crystal, space group, system, method, remark, result
ordered W0.5Mo0.5S1.5Se0.5, "P3m1, #156", -2.4% uniaxial strain along [0001], GFN1-xTB (tight binding), -, total energy per atom referenced to zero strain 3.003 meV/atom; applied uniaxial stress (σ > 0 for tension) -2.418 GPa
AlAsS2Se2, "P-4, #81", +1% uniaxial strain along [110], PBE+D3(BJ), -, total energy per atom referenced to zero strain 0.052 meV/atom; applied uniaxial stress (σ > 0 for tension) 0.082 GPa
Co-Pd compound CoPd, "P-6m2, #187", +2.4% uniaxial strain along [11-20], PET-OMat-S (machine-learned potential), -, total energy per atom referenced to zero strain 4.206 meV/atom; applied uniaxial stress (σ > 0 for tension) 3.922 GPa
Hf2ZrS6 (hafnium zirconium sulfide), "P-3m1, #164", -0.75% biaxial strain in the (0001) plane, PBE+D3(BJ), -, total energy per atom referenced to zero strain 1.392 meV/atom; average of the two in-plane principal stresses (tension taken as positive) -1.297 GPa
ordered AlTe0.5Se0.5, "P-6m2, #187", +3% shear strain between [11-20] and [0001], DFT-LDA, doubtful: it includes the strain energy of another functional's geometry, total energy per atom referenced to zero strain 0.527 meV/atom
Hf-Co-Ni compound Hf5Co4Ni, "P4/mmm, #123", +2% biaxial strain in the (001) plane, PET-OMat-S (machine-learned potential), -, total energy per atom referenced to zero strain 8.230 meV/atom; average of the two in-plane principal stresses (tension taken as positive) 4.142 GPa
Ge2BiSbTe5, "Cm, #8", "-2.25% biaxial strain in the (001) plane, other dimensions held", PET-MAD-S 1.6 (machine-learned potential), -, total energy per atom referenced to zero strain 10.13 meV/atom; average of the two in-plane principal stresses (tension taken as positive) -2.069 GPa
Hf2WTaO8, Cmmm, -3% biaxial strain in the (001) plane, SevenNet-l3i5 (machine-learned potential), -, total energy per atom referenced to zero strain 24.88 meV/atom; average of the two in-plane principal stresses (tension taken as positive) -10.71 GPa